Simulation summary

We ran B2GP-PLYP-D3(BJ)//ωB97X-D3(BJ) on the gas-phase dissociative ionization e⁻ + CHCl2I → CHClI + Cl⁺ + 2 e⁻ (remark: this method's mean absolute error is over its lab check's limit) and found that its thermochemical threshold energy at 0 K is 15.95 eV. When the gas-phase dissociative ionization e⁻ + Co(CO)2(NO) → Co(CO)2⁺ + NO + 2 e⁻ is calculated with PBE0-D3(BJ)//ωB97X-D3(BJ) (remark: not checked against measurements), the thermochemical threshold energy at 0 K is 8.65 eV. When the gas-phase dissociative ionization e⁻ + Ni(MeCp)(OH) → Ni(OH)⁺ + MeCp + 2 e⁻ is calculated with ωB97M-V//ωB97X-D3(BJ) (remark: not checked against measurements), the thermochemical threshold energy at 0 K is 11.73 eV. When the gas-phase dissociative electron attachment e⁻ + IrMeF → IrMe⁻ + F is calculated with ωB97M-V//ωB97X-D3(BJ) (remark: not checked against measurements; a ground state's spin is unsure), the thermochemical threshold energy at 0 K is 3.10 eV. When the gas-phase dissociative ionization e⁻ + SiH3Et → SiH2Et + H⁺ + 2 e⁻ is calculated with CCSD(T)//ωB97X-D3(BJ) (remark: not checked against measurements), the thermochemical threshold energy at 0 K is 17.53 eV. When the gas-phase ion-pair formation e⁻ + Ru(acac)(CO) → Ru(CO)⁺ + acac⁻ + e⁻ (acac: acetylacetonato) is calculated with B2GP-PLYP-D3(BJ)//ωB97X-D3(BJ) (remark: not checked against measurements), the thermochemical threshold energy at 0 K is 8.77 eV. When the gas-phase dissociative electron attachment e⁻ + AuMe → Au⁻ + CH3 is calculated with r²SCAN-D4//ωB97X-D3(BJ) (remark: not checked against measurements), the thermochemical threshold energy at 0 K is 0.44 eV. We ran PBE0-D3(BJ)//ωB97X-D3(BJ) on the gas-phase dissociative ionization e⁻ + Mo(NtBu)2F2 → Mo(NtBu)2F + F⁺ + 2 e⁻ (remark: not checked against measurements) and found that its thermochemical threshold energy at 0 K is 22.79 eV. We ran CCSD(T)//ωB97X-D3(BJ) on the gas-phase dissociative ionization e⁻ + AlCl(NEt2) → Al(NEt2)⁺ + Cl + 2 e⁻ (remark: not checked against measurements) and found that its thermochemical threshold energy at 0 K is 11.01 eV. We ran r²SCAN-D4//ωB97X-D3(BJ) on the gas-phase dissociative ionization e⁻ + WSF4 → WSF3 + F⁺ + 2 e⁻ (remark: not checked against measurements) and found that its thermochemical threshold energy at 0 K is 23.13 eV. We ran r²SCAN-D4//ωB97X-D3(BJ) on the gas-phase dissociative ionization e⁻ + CH2NHMe → CH3NHCH⁺ + H + 2 e⁻ (parent molecule: methylaminomethyl radical) (remark: not checked against measurements) and found that its thermochemical threshold energy at 0 K is 10.78 eV. When the gas-phase dissociative ionization e⁻ + SnClI3 → SnI3⁺ + Cl + 2 e⁻ is calculated with B2GP-PLYP-D3(BJ)//ωB97X-D3(BJ) (remark: not checked against measurements), the thermochemical threshold energy at 0 K is 10.96 eV. We ran ωB97M-V//ωB97X-D3(BJ) on C2H⁻ formation by electron attachment to gas-phase C2HF with loss of a neutral fluorine atom (parent molecule: fluoroacetylene) (remark: not checked against measurements) and found that its thermochemical threshold energy at 0 K is 2.60 eV. We ran PBE0-D3(BJ)//ωB97X-D3(BJ) on Br⁻ production by DEA to gas-phase ZrBr4 with ZrBr3 as the neutral fragment (remark: not checked against measurements) and found that its thermochemical threshold energy at 0 K is 0.93 eV. We ran r²SCAN-D4//ωB97X-D3(BJ) on the gas-phase EI fragmentation LaI3 + e⁻ → [LaI2]⁺ + I + 2e⁻ (remark: not checked against measurements; includes a large, rough spin-orbit shift) and found that its thermochemical threshold energy at 0 K is 9.78 eV. When the gas-phase dissociative ionization e⁻ + Ta(NEt)Br3 → Ta(NEt)Br2 + Br⁺ + 2 e⁻ is calculated with PBE0-D3(BJ)//ωB97X-D3(BJ) (remark: not checked against measurements), the thermochemical threshold energy at 0 K is 16.00 eV.